Simulation summary

Task: estimate the DD-PBE0 result for interstitial F in amorphous In-Ga-Zn oxide (In:Ga:Zn = 2:1:2) (remark: a learned potential made the glass; not checked against measurements; a lower hop is often missed; one hop doesn't show how mobile it is).
Answer: standard deviation over sites of the lowest single-hop barrier for F migration, charge -1 0.44 eV

Q: What does r²SCAN give for Cl interstitial in an amorphous Ga-Zn mixed oxide (Ga:Zn = 1:1 by moles of metal) (remark: a learned potential made the glass; not checked against measurements; a lower hop is often missed; one hop doesn't show how mobile it is)?
A: The standard deviation over sites of the lowest single-hop barrier for Cl migration, charge -1 is 0.65 eV.

Q: What does HSE06 (relaxed in HSE06) give for an O vacancy holding two H in amorphous In-Ga-Zn oxide (In:Ga:Zn = 3:1:2) (remark: a learned potential made the glass; not checked against measurements)?
A: The standard deviation of the minimum single-jump activation energy across sites (H hopping among metals, charge 0) is 0.23 eV.

Task: estimate the HISS result for H interstitial in an amorphous In-Hf mixed oxide (In:Hf = 5:1 by moles of metal) (remark: a learned potential made the glass; not checked against measurements).
Answer: σ over sites of the lowest single-hop barrier, proton hopping to another O, charge +1 0.32 eV

Q: What does r²SCAN give for interstitial F in amorphous In-Ga oxide (In:Ga = 1:5) (remark: a learned potential made the glass; not checked against measurements; a lower hop is often missed; one hop doesn't show how mobile it is)?
A: The standard deviation over sites of the lowest single-hop barrier for F migration, charge -1 is 0.48 eV.

Q: What does r²SCAN give for interstitial H in a non-crystalline In-Ga-Mg mixed oxide (In:Ga:Mg = 1:1:1 by moles of metal) (remark: a learned potential made the glass; not checked against measurements; in r2SCAN it would probably ionise first at some sites)?
A: The standard deviation of the minimum single-jump activation energy across sites (H hopping among metals, charge -1) is 0.30 eV.

Task: estimate the r²SCAN result for interstitial F in a non-crystalline In-Ga-Zn mixed oxide (In:Ga:Zn = 10:1:1 by moles of metal) (remark: a learned potential made the glass; not checked against measurements; a lower hop is often missed; one hop doesn't show how mobile it is; the sites that gave a value needn't be typical).
Answer: standard deviation over sites of the lowest single-hop barrier for F migration, charge -1 0.49 eV

Q: What does HSE give for V_O in a-In-Ga-Zn-O (In:Ga:Zn = 4:2:3) (remark: a learned potential made the glass; not checked against measurements)?
A: The standard deviation across sites of the minimum activation energy for a single vacancy jump, in the +2 charge state is 0.28 eV.

Q: What does r²SCAN give for O interstitial in an amorphous In-Ga mixed oxide (In:Ga = 3:1 by moles of metal) (remark: a learned potential made the glass; not checked against measurements; it may sooner change its charge at most sites; a lower hop is often missed)?
A: The standard deviation over sites of the lowest single-hop barrier (charge 0, the O-O bond passes to another pair of O) is 0.15 eV.

Q: What does r²SCAN give for interstitial H in a non-crystalline In-Si-Zn mixed oxide (In:Si:Zn = 3:1:2 by moles of metal) (remark: a learned potential made the glass; not checked against measurements)?
A: The σ over sites of the lowest single-hop barrier, proton hopping to another O, charge +1 is 0.22 eV.

Q: What does r²SCAN give for chlorine substituting for oxygen in amorphous indium gallium zinc oxide (In:Ga:Zn = 1:4:1) (remark: a learned potential made the glass; not checked against measurements; a lower hop is often missed; one hop doesn't show how mobile it is)?
A: The standard deviation over sites of the lowest single-hop barrier for Cl migration, charge +1 is 0.34 eV.

Task: estimate the HSE06 (relaxed in HSE06) result for F on O's site in amorphous InGaZnO4 (cooled at 3 K/ps) (remark: a learned potential made the glass; not checked against measurements; a lower hop is often missed; one hop doesn't show how mobile it is).
Answer: standard deviation over sites of the lowest single-hop barrier for F migration, charge +1 0.70 eV

Task: estimate the HSE06 (relaxed in HSE06) result for hydrogen-occupied oxygen vacancy (one H) in a-Ga-Sn-Zn-O, metal atomic ratio Ga:Sn:Zn = 1:2:4 (remark: a learned potential made the glass; not checked against measurements).
Answer: site-to-site standard deviation of the minimum single-hop barrier from metal-bound H to a hydroxyl, q = +1 0.69 eV and standard deviation of the minimum single-jump activation energy across sites (H hopping among metals, charge +1) 0.84 eV

Task: estimate the HSE06 (relaxed in HSE06) result for Cl interstitial in an amorphous In-Ga mixed oxide (In:Ga = 2:1 by moles of metal) (remark: a learned potential made the glass; not checked against measurements; a lower hop is often missed; one hop doesn't show how mobile it is; the sites that gave a value needn't be typical).
Answer: standard deviation over sites of the lowest single-hop barrier for Cl migration, charge -1 0.36 eV

Task: estimate the r²SCAN result for hydrogen-occupied oxygen vacancy (one H) in a-In-W-Zn-O, metal atomic ratio In:W:Zn = 3:1:2 (remark: a learned potential made the glass; not checked against measurements).
Answer: site-to-site standard deviation of the minimum single-hop barrier from metal-bound H to a hydroxyl, q = +1 0.19 eV and standard deviation of the minimum single-jump activation energy across sites (H hopping among metals, charge +1) 0.38 eV

Task: estimate the HISS result for one H sitting in an O vacancy of amorphous In-Mg oxide having In:Mg = 5:1 (remark: a learned potential made the glass; not checked against measurements; in r2SCAN it would probably ionise first at some sites).
Answer: standard deviation of the minimum single-jump activation energy across sites (H hopping among metals, charge +1) 0.54 eV